First-principles data

The band of the bend of OH bonded to Hf and Si (one mode per cell) at the reacting site after the step O-HfCl3* + H2Se → O-HfCl2(SeH)* + HCl (earlier: HfCl4 binds at O-H and loses Cl as HCl) on (101) surface of α-cristobalite SiO2 with 4.9 Q³ silanols/nm² (1.6 nm² surface cell) was studied in r2SCAN+rVV10 (remark: not checked against measurements; the product may have lower forms), where its IR band intensity per simulation cell (electric field along the surface normal) equals 110 km/mol.

Si3Ge:O (P-4m2, [O] = 7.5×10²⁰ cm⁻³, 6.25% of Ge sites) (ordered alloy, periodic array of neutral dopants, at the undoped r2SCAN lattice, site symmetry mm2, no spin-orbit coupling) was studied in HSE06 on r2SCAN geometries (remark: not checked against measurements), where its ΔEV on doping (host-core aligned) equals -0.178 eV, its valence-band-edge spectral weight after doping equals 76 %, its O share of the VB edge equals 1.6 %, its CBM shift upon doping, with host-core alignment equals 0.213 eV, its conduction-band-edge spectral weight after doping equals 83 % and its O contribution to the conduction band minimum equals 3.6 %.

Within RPBE on r2SCAN geometries, Ti_i in V2N (space group P-31m) (remark: not checked against measurements; it pushes an atom of V off its site) is found to have an E_sol(Ti) vs. bulk Ti of 4.66 eV.

Within r2SCAN+rVV10, the germanium (111) surface, fully chlorine-terminated with one Cl per top Ge atom, after adsorbing 9.6 Cl per nm² (1.25 nm² supercell) (remark: a rebuilt layer, which a real surface needn't reach; from a provisional projection) is found to have a ⟨ICOHP⟩ of intact Ge–Ge back bonds prior to surface modification (lifted surface Ge bearing 1 added Cl) of -5.28 eV and an average ICOHP of the intact back bonds to Ge after modification, for a lifted surface Ge atom bonded to 1 added Cl of -5.13 eV.